Simulation summary

When BeMg$_3$S$_2$Se$_2$ (space group R3m) (-0.75% biaxial strain in the (10-10) plane) is calculated with DFT-PBEsol, the hole effective mass (harmonic mean over directions) is 0.589 m_e, the E$_{strain}$ is 0.693 meV per atom and the average in-plane stress (σ$_{xx}$ + σ$_{yy}$)/2 (tensile > 0) is -0.658 GPa.
We ran optPBE-vdW on Gd$_3$SnO (space group Pm-3m) and found that its magnetic moment is 4.22 Bohr magnetons per atom.
We ran r2SCAN+D3(BJ) on RhSi$_4$O$_{10}$ (space group P4/ncc) and found that its magnetic moment is 0.20 Bohr magnetons per atom.
When Y$_2$SiWO$_8$ (space group I-4) is calculated with RS-DDH, the theoretical lowest direct bandgap is 5.146 eV.
When Cd5HgS5Te (space group P3m1) is calculated with DFT-HSE06, the mean atomic volume is 27.1 Å^3/atom.
We ran BLYP on HfIr5Al4 (space group P4/mmm) and found that its D(E) averaged from about 0.2 eV below to about 0.2 eV above E$_F$ is 0.225 states/eV per atom.
We ran LDA (VWN) on RuWO$_4$ (space group Cmmm) and found that its theoretical band gap is 0.00 eV.
We ran PET-OMat-S (machine-learned potential) on Sc3CoAg2 (space group Cmmm) (+2.4% biaxial strain in the (001) plane) and found that its E$_{strain}$ is 5.376 meV per atom and its average in-plane stress (σ$_{xx}$ + σ$_{yy}$)/2 (tensile > 0) is 1.856 GPa.
We ran PBEsol+DMFT on Ta$_3$WTi$_2$C$_6$ (space group P-3m1) and found that its theoretical band gap is 0.00 eV.
We ran rSCAN on Fe$_4$Co$_3$NiB$_4$ (space group Amm2) and found that its D(E) averaged from about 0.4 eV below to about 0.4 eV above E$_F$ is 0.558 states/eV per atom, its spin polarisation in the vicinity of the Fermi level is -53.27 % and its largest atomic spin magnetic moment is 2.523 μ_B.
We ran mBEEF on FeCoB$_2$ (space group Pmc2$_1$) (remark: doubtful: it includes the strain energy of another functional's geometry) and found that its heat of formation is -0.25 eV per atom.
When Ga2AlNSb2 (space group P3m1) is calculated with SevenNet-0 (machine-learned potential), the heat of formation is 0.05 eV per atom.